CoAgCu3 (R3m) was studied in HSE03, where its net moment equals 0.38 μB per atom.